Simulation summary

With r2SCAN+U, we obtain for V2O3F (space group Cmcm) (at 600 K) a lattice thermal conductivity κ$_L$ of an individual 100 nm crystallite along the a axis of 7.4 W/mK, a lattice thermal conductivity along the b axis within a single 100 nm grain of 5.5 W/mK and a lattice contribution to the thermal conductivity along c within one grain of size 100 nm of 10 W/mK. Calculations on MnVO(PO$_4$) (space group P$\bar{1}$) (at a temperature of 600 K) with r2SCAN+U yield a lattice thermal conductivity κ$_L$ of an individual 100 nm crystallite along the a axis of 3.2 W/mK, a lattice thermal conductivity along the b axis within a single 100 nm grain of 2.8 W/mK and a lattice contribution to the thermal conductivity along c within one grain of size 100 nm of 2.5 W/mK. Calculations on M-fergusonite samarium niobate (at a temperature of 600 K) with r2SCAN meta-GGA yield a lattice thermal conductivity κ$_L$ of an individual 100 nm crystallite along the a axis of 2.2 W/mK, a lattice thermal conductivity along the b axis within a single 100 nm grain of 1.8 W/mK and a lattice contribution to the thermal conductivity along c within one grain of size 100 nm of 2.3 W/mK. With r2SCAN+rVV10, we obtain for K$_2$NaGaP$_2$ (space group Ibam) (at a temperature of 300 K) a lattice thermal conductivity κ$_L$ of an individual 100 nm crystallite along the a axis of 1.9 W/mK, a lattice thermal conductivity along the b axis within a single 100 nm grain of 1.2 W/mK and a lattice contribution to the thermal conductivity along c within one grain of size 100 nm of 2.9 W/mK. With r2SCAN meta-GGA, we obtain for MgZr$_2$O$_5$ (space group Cmcm) (at a temperature of 300 K) a lattice thermal conductivity κ$_L$ of an individual 100 nm crystallite along the a axis of 6.2 W/mK, a lattice thermal conductivity along the b axis within a single 100 nm grain of 4.5 W/mK and a lattice contribution to the thermal conductivity along c within one grain of size 100 nm of 4.6 W/mK. With r2SCAN meta-GGA, we obtain for Ca$_2$(CN$_2$)F$_2$ (space group P$\bar{3}$m1) (at a temperature of 300 K) a lattice thermal conductivity κ$_L$ of an individual 100 nm crystallite along the a axis of 7.0 W/mK, a lattice thermal conductivity along the b axis within a single 100 nm grain of 7.0 W/mK and a lattice contribution to the thermal conductivity along c within one grain of size 100 nm of 4.1 W/mK. With r2SCAN+rVV10, we obtain for Zn$_2$Sn$_2$Sb$_3$P (space group C2) (at a temperature of 300 K) a lattice thermal conductivity κ$_L$ of an individual 100 nm crystallite along the a axis of 4.1 W/mK, a lattice thermal conductivity along the b axis within a single 100 nm grain of 4.8 W/mK and a lattice contribution to the thermal conductivity along c within one grain of size 100 nm of 4.7 W/mK. Calculations on CrSbSe3 (space group Pnma) (at 600 K) with r2SCAN+rVV10 yield a lattice thermal conductivity κ$_L$ of an individual 100 nm crystallite along the a axis of 0.58 W/mK, a lattice thermal conductivity along the b axis within a single 100 nm grain of 1.8 W/mK and a lattice contribution to the thermal conductivity along c within one grain of size 100 nm of 0.40 W/mK. Calculations on Sm4Si2O7S3 (space group I41/amd) (at 300 K) with r2SCAN meta-GGA yield a lattice thermal conductivity κ$_L$ of an individual 100 nm crystallite along the a axis of 1.3 W/mK, a lattice thermal conductivity along the b axis within a single 100 nm grain of 1.3 W/mK and a lattice contribution to the thermal conductivity along c within one grain of size 100 nm of 1.0 W/mK. Calculations on BiGaO3 (space group Pmc21) (at 300 K) with r2SCAN meta-GGA yield a lattice thermal conductivity κ$_L$ of an individual 100 nm crystallite along the a axis of 3.5 W/mK, a lattice thermal conductivity along the b axis within a single 100 nm grain of 1.7 W/mK and a lattice contribution to the thermal conductivity along c within one grain of size 100 nm of 1.5 W/mK. With r2SCAN meta-GGA, we obtain for Ca$_2$Pt$_3$O$_8$ (space group C2/m) (at a temperature of 300 K) a lattice thermal conductivity κ$_L$ of an individual 100 nm crystallite along the a axis of 5.6 W/mK, a lattice thermal conductivity along the b axis within a single 100 nm grain of 11 W/mK and a lattice contribution to the thermal conductivity along c within one grain of size 100 nm of 12 W/mK. With r2SCAN meta-GGA, we obtain for Ca$_2$MnAs$_2$ (space group Cmc2$_1$) (at a temperature of 300 K) a lattice thermal conductivity κ$_L$ of an individual 100 nm crystallite along the a axis of 2.8 W/mK, a lattice thermal conductivity along the b axis within a single 100 nm grain of 1.5 W/mK and a lattice contribution to the thermal conductivity along c within one grain of size 100 nm of 2.2 W/mK. Calculations on Ba$_2$Sc$_2$O$_5$ (space group Ima2) (at a temperature of 600 K) with r2SCAN meta-GGA yield a lattice thermal conductivity κ$_L$ of an individual 100 nm crystallite along the a axis of 1.4 W/mK, a lattice thermal conductivity along the b axis within a single 100 nm grain of 1.5 W/mK and a lattice contribution to the thermal conductivity along c within one grain of size 100 nm of 1.8 W/mK. Calculations on zinc selenate (ZnSeO$_4$) (space group Cmcm) (at a temperature of 300 K) with r2SCAN meta-GGA yield a lattice thermal conductivity κ$_L$ of an individual 100 nm crystallite along the a axis of 3.4 W/mK, a lattice thermal conductivity along the b axis within a single 100 nm grain of 2.2 W/mK and a lattice contribution to the thermal conductivity along c within one grain of size 100 nm of 2.3 W/mK. Calculations on 2-MnP4 (space group P-1) (at 300 K) with r2SCAN meta-GGA yield a lattice thermal conductivity κ$_L$ of an individual 100 nm crystallite along the a axis of 30 W/mK, a lattice thermal conductivity along the b axis within a single 100 nm grain of 26 W/mK and a lattice contribution to the thermal conductivity along c within one grain of size 100 nm of 28 W/mK. With r2SCAN meta-GGA, we obtain for aluminum tantalate (AlTaO$_4$) (space group P2$_1$/c) (at a temperature of 600 K) a lattice thermal conductivity κ$_L$ of an individual 100 nm crystallite along the a axis of 3.4 W/mK, a lattice thermal conductivity along the b axis within a single 100 nm grain of 3.5 W/mK and a lattice contribution to the thermal conductivity along c within one grain of size 100 nm of 4.7 W/mK. With r2SCAN meta-GGA, we obtain for Sr$_3$EuRhO$_6$ (space group R$\bar{3}$c) (at a temperature of 300 K) a lattice thermal conductivity κ$_L$ of an individual 100 nm crystallite along the a axis of 2.6 W/mK, a lattice thermal conductivity along the b axis within a single 100 nm grain of 2.6 W/mK and a lattice contribution to the thermal conductivity along c within one grain of size 100 nm of 4.4 W/mK. Calculations on ZrAsO4 (space group Cm) (at 300 K) with r2SCAN meta-GGA yield a lattice thermal conductivity κ$_L$ of an individual 100 nm crystallite along the a axis of 3.3 W/mK, a lattice thermal conductivity along the b axis within a single 100 nm grain of 4.5 W/mK and a lattice contribution to the thermal conductivity along c within one grain of size 100 nm of 2.2 W/mK. With r2SCAN meta-GGA, we obtain for Ca$_3$SeO$_6$ (space group R$\bar{3}$) (at a temperature of 300 K) a lattice thermal conductivity κ$_L$ of an individual 100 nm crystallite along the a axis of 5.7 W/mK, a lattice thermal conductivity along the b axis within a single 100 nm grain of 5.7 W/mK and a lattice contribution to the thermal conductivity along c within one grain of size 100 nm of 4.9 W/mK. Calculations on YBi$_2$O$_4$Br (space group P4/mmm) (at a temperature of 300 K) with r2SCAN meta-GGA yield a lattice thermal conductivity κ$_L$ of an individual 100 nm crystallite along the a axis of 7.5 W/mK, a lattice thermal conductivity along the b axis within a single 100 nm grain of 7.5 W/mK and a lattice contribution to the thermal conductivity along c within one grain of size 100 nm of 0.89 W/mK. With r2SCAN+U, we obtain for Sr$_3$Mn$_2$FeO$_9$ (space group P$\bar{3}$m1) (at a temperature of 300 K) (remark: metallic, and in good metals electrons carry most of the heat; the lattice part leaves out scattering by electrons, so may be too high) a lattice thermal conductivity κ$_L$ of an individual 100 nm crystallite along the a axis of 4.8 W/mK, a lattice thermal conductivity along the b axis within a single 100 nm grain of 4.8 W/mK and a lattice contribution to the thermal conductivity along c within one grain of size 100 nm of 4.3 W/mK. With r2SCAN+U, we obtain for FeAlO(PO$_4$) (space group P2$_1$/c) (at a temperature of 600 K) a lattice thermal conductivity κ$_L$ of an individual 100 nm crystallite along the a axis of 2.3 W/mK, a lattice thermal conductivity along the b axis within a single 100 nm grain of 2.6 W/mK and a lattice contribution to the thermal conductivity along c within one grain of size 100 nm of 2.5 W/mK. Calculations on WMo$_3$Te$_2$Se$_6$ (space group P$\bar{6}$m2) (at a temperature of 600 K) with r2SCAN+rVV10 yield a lattice thermal conductivity κ$_L$ of an individual 100 nm crystallite along the a axis of 12 W/mK, a lattice thermal conductivity along the b axis within a single 100 nm grain of 12 W/mK and a lattice contribution to the thermal conductivity along c within one grain of size 100 nm of 0.27 W/mK. Calculations on RhSeF (space group P3m1) (at a temperature of 600 K) with r2SCAN+rVV10 yield a lattice thermal conductivity κ$_L$ of an individual 100 nm crystallite along the a axis of 9.4 W/mK, a lattice thermal conductivity along the b axis within a single 100 nm grain of 9.4 W/mK and a lattice contribution to the thermal conductivity along c within one grain of size 100 nm of 0.90 W/mK. Calculations on NdYbS3 (space group Cmcm) (at 300 K) with r2SCAN meta-GGA yield a lattice thermal conductivity κ$_L$ of an individual 100 nm crystallite along the a axis of 3.0 W/mK, a lattice thermal conductivity along the b axis within a single 100 nm grain of 1.2 W/mK and a lattice contribution to the thermal conductivity along c within one grain of size 100 nm of 1.4 W/mK. Calculations on zinc selenide (ZnSe) (space group R3m) (at a temperature of 300 K) with r2SCAN meta-GGA yield a lattice thermal conductivity κ$_L$ of an individual 100 nm crystallite along the a axis of 7.3 W/mK, a lattice thermal conductivity along the b axis within a single 100 nm grain of 7.3 W/mK and a lattice contribution to the thermal conductivity along c within one grain of size 100 nm of 6.1 W/mK. With r2SCAN meta-GGA, we obtain for MgGe2O5 (space group P-1) (at 600 K) a lattice thermal conductivity κ$_L$ of an individual 100 nm crystallite along the a axis of 3.7 W/mK, a lattice thermal conductivity along the b axis within a single 100 nm grain of 3.7 W/mK and a lattice contribution to the thermal conductivity along c within one grain of size 100 nm of 3.5 W/mK. With r2SCAN meta-GGA, we obtain for Cu$_2$Ga$_2$TeS$_3$ (space group C2) (at a temperature of 300 K) a lattice thermal conductivity κ$_L$ of an individual 100 nm crystallite along the a axis of 3.3 W/mK, a lattice thermal conductivity along the b axis within a single 100 nm grain of 3.0 W/mK and a lattice contribution to the thermal conductivity along c within one grain of size 100 nm of 3.2 W/mK. Calculations on GaCrS$_3$ (space group C2/c) (at a temperature of 600 K) with r2SCAN meta-GGA yield a lattice thermal conductivity κ$_L$ of an individual 100 nm crystallite along the a axis of 1.5 W/mK, a lattice thermal conductivity along the b axis within a single 100 nm grain of 1.9 W/mK and a lattice contribution to the thermal conductivity along c within one grain of size 100 nm of 2.5 W/mK. Calculations on In$_2$GeS$_4$ (space group Pnma) (at a temperature of 600 K) with r2SCAN meta-GGA yield a lattice thermal conductivity κ$_L$ of an individual 100 nm crystallite along the a axis of 0.50 W/mK, a lattice thermal conductivity along the b axis within a single 100 nm grain of 1.7 W/mK and a lattice contribution to the thermal conductivity along c within one grain of size 100 nm of 0.77 W/mK. With r2SCAN+U, we obtain for Bi2FeSnO6 (space group P21/c) (at 300 K) a lattice thermal conductivity κ$_L$ of an individual 100 nm crystallite along the a axis of 1.6 W/mK, a lattice thermal conductivity along the b axis within a single 100 nm grain of 1.4 W/mK and a lattice contribution to the thermal conductivity along c within one grain of size 100 nm of 1.7 W/mK. Calculations on HgCdTe$_2$ (space group Pmn2$_1$) (at a temperature of 300 K) with r2SCAN+rVV10 yield a lattice thermal conductivity κ$_L$ of an individual 100 nm crystallite along the a axis of 0.63 W/mK, a lattice thermal conductivity along the b axis within a single 100 nm grain of 0.48 W/mK and a lattice contribution to the thermal conductivity along c within one grain of size 100 nm of 0.51 W/mK.